Computed values

cristobalite-like germanium diselenide in I-42d, No. 122, Sn dopant on a Se site (Sn_Se)
functional: HSE06
nearest-neighbour Sn–Se distance, charge state +2: 2.78 Å
displacement of Sn from the lattice site in charge state +2: 1.77 Å
nearest-neighbour Sn–Ge distance, charge state 0: 2.74 Å
displacement of Sn from the lattice site in charge state 0: 1.06 Å
nearest-neighbour Sn–Se distance, charge state -2: 2.70 Å
displacement of Sn from the lattice site in charge state -2: 0.94 Å